Calculated properties

When thermal ALD of Ni on Ni(111) from Ni(tmeda)Cl2, then AlH3(N(CH3)3) (doses: 10 Pa for 2 s then 100 Pa for 10 s, with 5 s purges, tmeda: tetramethylethylenediamine) is calculated with a mean-field microkinetic model on rev-vdW-DF2 (worse than guessing on published processes) (remark: this model missed its lab check; the model has no sink for the precursor's carbon, so any that stays limits growth; by-products leave only because the model's crowding weakens their binding; the cycles deposit an excess of the co-reactant's metal, with solid AlN favoured; the co-reactant alone keeps depositing its own metal), the net number of Ni atoms deposited per unit area per cycle at 100 °C is 0.00 atoms/nm².

When thermal atomic layer deposition of NiSi<sub>2</sub> on the silicon-terminated (111) surface of NiSi<sub>2</sub> from Ni(TMEDA)Cl<sub>2</sub> followed by SiH<sub>3</sub>Cl (doses: 10 Pa for 2 s then 100 Pa for 10 s, with 5 s purges, tmeda: tetramethylethylenediamine) is calculated with a mean-field microkinetic model on RPBE//rev-vdW-DF2 (worse than guessing on published processes) (remark: this model missed its lab check; growth from the precursor alone may be false; the model has no sink for the precursor's carbon, so any that stays limits growth; some by-products' volatility is assumed; the precursor may be bound too weakly, as this method favours another spin; saturation is unsure, as dense layers rebuild the surface; no growth of NiSi2; that may be false, as this functional puts deposition too far uphill), the net number of Ni atoms deposited per unit area per cycle at 300 °C is 0.00 atoms/nm², the net number of Si atoms deposited per unit area per cycle at 300 °C is 0.00 atoms/nm², the net number of Ni atoms deposited per unit area per cycle at 400 °C is 0.071 atoms/nm² and the net number of Si atoms deposited per unit area per cycle at 400 °C is 0.021 atoms/nm².

When thermal ALD of NiSi on Ni/Si-terminated NiSi(010) (axes b < a < c) from Ni(dmap)2, then SiHCl3, then H2 (doses: 10 Pa for 2 s then 100 Pa for 10 s then 100 Pa for 10 s, with 5 s purges, dmap: 1-dimethylamino-2-propoxide) is calculated with a mean-field microkinetic model on optB88-vdW//rev-vdW-DF2 (worse than guessing on published processes) (remark: this model missed its lab check; growth from the precursor alone may be false; the precursor already loosens a ligand as it lands; the model has no sink for the precursor's carbon, so any that stays limits growth; saturation is unsure, as dense layers rebuild the surface; unlimited, CVD-like growth from an endless supply of gas, off the film's composition, with solid C favoured), the net number of Ni atoms deposited per unit area per cycle at 200 °C is 1.1 atoms/nm², the net number of Si atoms deposited per unit area per cycle at 200 °C is 0.43 atoms/nm², the net number of Ni atoms deposited per unit area per cycle at 400 °C is 710 atoms/nm² and the net number of Si atoms deposited per unit area per cycle at 400 °C is 2.8 atoms/nm².

We ran a mean-field microkinetic model on RPBE//rev-vdW-DF2 (worse than guessing on published processes) on thermal ALD of Ni2Si on Ni-terminated δ-Ni2Si(100) (axes b < a < c) from Ni(dmap)2, then Si2H6 (doses: 10 Pa for 2 s then 100 Pa for 10 s, with 5 s purges, dmap: 1-dimethylamino-2-propoxide) (remark: this model missed its lab check; growth from the precursor alone may be false; the model has no sink for the precursor's carbon, so any that stays limits growth; saturation is unsure, as dense layers rebuild the surface; no growth of Ni2Si, with solid C favoured; that may be false, as this functional puts deposition too far uphill) and found that its net number of Ni atoms deposited per unit area per cycle at 100 °C is 0.00 atoms/nm², its net number of Si atoms deposited per unit area per cycle at 100 °C is 0.0078 atoms/nm², its net number of Ni atoms deposited per unit area per cycle at 200 °C is 0.00 atoms/nm² and its net number of Si atoms deposited per unit area per cycle at 200 °C is 0.0092 atoms/nm².